Computed values

With GGA-PBEsol, we obtain for tetragonal Co$_{3}$Mn$_{4}$Rh(100) [I4/mmm, #139] (6.1 Å slab) a work function of 4.8 eV.

With MS0, we obtain for tetragonal Fe$_{2}$S$_{2}$Tl [I4/mmm, #139] a density of states within about 0.4 eV of the Fermi level of 0.460 states/eV per atom.

With GGA-PBEsol, we obtain for the point defect Cu$_{Al}$ in magnesium aluminum oxide spinel (1 in every 16 substituted) a substitution energy of 7.0 eV.

Calculations on orthorhombic Hf$_{6}$Pt$_{3}$Re$_{2}$W [Cmmm, #65] with SCAN (remark: doubtful: it includes the strain energy of another functional's geometry) yield an energy of mixing from Hf2RePt and Hf2WPt in the P4/mmm structure of -3.581 meV/atom.